compound & system & functional & remark & intrinsic coercive field from the path's steepest slope (forward) [MV/cm] & intrinsic coercive field from the path's steepest slope (backward) [MV/cm] \\
\hline
polar orthorhombic (Pca21) ZrO2 with Sc on 12.5% of the cation sites and compensating vacancies on 3.12% of the O sites & stress-free, one quasi-random Zr28Sc4O62 cell, uniform polarization reversal through the tetragonal structure & DFT (PBEsol) & the same calculation in r2SCAN+rVV10 missed its lab check; the polar phase is strongly distorted; real films switch at far lower fields & 6.0 & 5.1 \\
polar o-HfO$_{2}$ with 6.25% of the cations replaced by Mg and 3.12% of the O sites left vacant as compensation & zero stress, one Hf$_{30}$Mg$_{2}$O$_{62}$ SQS supercell, coherent switching path through the t-phase & r²SCAN+rVV10 & this method missed its lab check; the tetragonal structure is distorted; real films switch at far lower fields & 14.7 & 12.9 \\
cerium-doped HfO$_{2}$ in the polar Pca2_1 phase, Ce on 6.25% of cation sites & ε = -3% (biaxial), (111) film, Hf$_{30}$Ce$_{2}$O$_{64}$ SQS supercell, uniform P reversal, oxygen moving across the cation planes via a Pbcm structure & r²SCAN+rVV10 & this method missed its lab check; real films switch at far lower fields & 17.3 & 16.3 \\
polar o-Hf$_{0.5}$Zr$_{0.5}$O$_{2}$ with 6.25% of the cations replaced by Gd and 1.56% of the O sites left vacant as compensation & (111) film, 0% biaxial strain, Hf$_{15}$Zr$_{15}$Gd$_{2}$O$_{63}$ SQS cell, homogeneous polarization switching via the tetragonal phase & r2SCAN meta-GGA & the same calculation in r2SCAN+rVV10 missed its lab check; real films switch at far lower fields & 11.5 & 8.1 \\
w-GaN:B with B at 16.7% of cation sites & biaxially strained (-1%) (0001) film, single Ga$_{40}$B$_{8}$N$_{48}$ SQS, coherent polarization reversal through the layered hexagonal phase & DFT-LDA & the same calculation in r2SCAN+rVV10 missed its lab check; real films switch at far lower fields & 43.6 & 42.3 \\
Pca21-phase Hf$_{0.5}$Zr$_{0.5}$O$_{2}$ doped with 6.25% Y and 6.25% Ga (cation-site basis) and containing 3.12% compensating O vacancies (O-site basis) & zero stress, one Hf$_{14}$Zr$_{14}$Y$_{2}$Ga$_{2}$O$_{62}$ SQS supercell, coherent switching path through the t-phase & r²SCAN+rVV10 & this method missed its lab check; the tetragonal structure is distorted; real films switch at far lower fields & 7.7 & 4.0 \\
wurtzite AlN with B on 20.8% of the cation sites & stress-free, one quasi-random Al38B10N48 cell, uniform polarization reversal through the layered hexagonal structure & DFT (PBEsol) & the same calculation in r2SCAN+rVV10 missed its lab check; real films switch at far lower fields & 35.1 & 34.5 \\
polar o-ZrO$_{2}$ with 3.12% of the cations replaced by Ca and 1.56% of the O sites left vacant as compensation & ε = -1% (biaxial), (111) film, Zr$_{31}$CaO$_{63}$ SQS supercell, uniform P reversal, oxygen moving across the cation planes via a Pbcm structure & r2SCAN meta-GGA & the same calculation in r2SCAN+rVV10 missed its lab check; real films switch at far lower fields & 15.4 & 15.4 \\
orthorhombic Pca2₁ HfO$_{2}$ & stress-free, uniform polarization reversal with the polar and spacer layers swapping roles & r2SCAN meta-GGA & the same calculation in r2SCAN+rVV10 missed its lab check; another path to the same state is lower; real films switch at far lower fields & 19.3 & 18.7 \\
w-Al$_{0.67}$Sc$_{0.33}$N:Gd with Gd at 8.33% of cation sites & no applied stress, one quasirandom Al$_{28}$Sc$_{16}$Gd$_{4}$N$_{48}$ supercell, single-domain homogeneous reversal by way of the h-BN-type structure & DFT (PBEsol) & the same calculation in r2SCAN+rVV10 missed its lab check; real films switch at far lower fields & 10.2 & 10.4 \\
polar o-HfO$_{2}$ with 6.25% of the cations replaced by Al and 1.56% of the O sites left vacant as compensation & zero stress, one Hf$_{30}$Al$_{2}$O$_{63}$ SQS supercell, coherent switching path through the t-phase & r²SCAN+rVV10 & this method missed its lab check; the tetragonal structure is distorted; real films switch at far lower fields & 12.6 & 8.9 \\
polar o-HfO$_{2}$ with 6.25% of the cations replaced by Al and 1.56% of the O sites left vacant as compensation & (111) film, 0% biaxial strain, Hf$_{30}$Al$_{2}$O$_{63}$ SQS cell, homogeneous polarization switching with polar and spacer layers interchanged & r²SCAN+rVV10 & this method missed its lab check; another path to the same state is lower; real films switch at far lower fields & 11.8 & 9.7 \\